DFT results

Compound & Space group & Method & Remark & Formation energy per atom [eV atom⁻¹] \\
\hline
rhombohedral InAlPSb & No. 160 & r²SCAN & - & -0.29 \\
orthorhombic GeSi₇ & No. 35 & r²SCAN & - & 0.12 \\
tetragonal NbIr₂Ga & No. 139 & WC & doubtful: it includes the strain energy of another functional's geometry & -0.55 \\
tetragonal Rh₂AgIn & No. 123 & r2SCAN+SOC & - & -0.08 \\
Mg2ZnSn3O6 & Fmm2 & MACE-MPA-0 (machine-learned potential) & - & -1.79 \\
cubic perovskite BaCrO₃ & No. 221 & SCAN & not the ground state & -2.67 \\
orthorhombic TiTaMo₂ & No. 47 & MS-PBEl & - & -0.06 \\
tetragonal Ca₃BeN₂O & No. 123 & HSE & doubtful: it includes the strain energy of another functional's geometry & -1.54 \\
tetragonal Ta₂AuZn & No. 123 & PET-OMat-S (machine-learned potential) & - & -0.02 \\
hexagonal Ti₆InSn & No. 187 & HSE & - & -0.24 \\
Ta3As5 & Cmcm & rev-vdW-DF2 & doubtful: it includes the strain energy of another functional's geometry & -0.09 \\
hexagonal MgZrAu₂ & No. 194 & HSE & doubtful: it includes the strain energy of another functional's geometry & -0.57 \\